DFT results

[r2SCAN] Sc2AsS in I41/amd: compression modulus = 97 GPa
[r2SCAN] Ba4Ag3Mn2O4Se4 in Ibam: volumetric mass density = 6.47 g cm⁻³, energy above the convex hull of competing phases = 82 meV per atom, cohesive energy E_c = 4.43 eV atom⁻¹, density of states at the Fermi level = 0.09 per eV per atom
[HSE06] La2SnSe in I41/amd (remark: without scattering by electrons; metallic, and in good metals electrons carry most of the heat; the lattice part leaves out scattering by electrons, so may be too high): a-axis lattice thermal conductivity at room temperature (BTE, HSE06) = 10.65 W m-1 K-1, HSE06 phonon thermal conductivity in the b direction at room temperature from Boltzmann transport theory = 10.65 W m-1 K-1, BTE-predicted c-direction phonon thermal conductivity κ_ph at room temperature in HSE06 = 8.17 W m-1 K-1, isotropic average of κ_l at room temperature in the absence of isotopic disorder (HSE06 Boltzmann transport calculation) = 10.03 W m-1 K-1, lattice thermal conductivity along the most conductive direction at room temperature from the Boltzmann transport equation with HSE06 = 10.65 W m-1 K-1
[r²SCANh] Cu2GaBS4 in I-4: net spin moment = 0.00 μ_B/atom
[r2SCAN] polonium dioxide (PoO2) in Fm-3m, (211) slab (remark: perhaps lowered by a distortion): surface energy per unit area = 0.60 J m⁻²
[Meep, on r²SCAN] MnRh4In3 in Im-3m: dense-line contrast of the mask = 97.8 %, mask-induced best-focus difference between two pitches = 5.6 nm
[r2SCAN] BaCuTeF(102) slab in P4/nmm: surface energy per unit area = 0.37 J m⁻²
[r²SCAN+U+rVV10] RbMoBr3Cl3 in Cm: ΔE_f = -1.06 eV atom⁻¹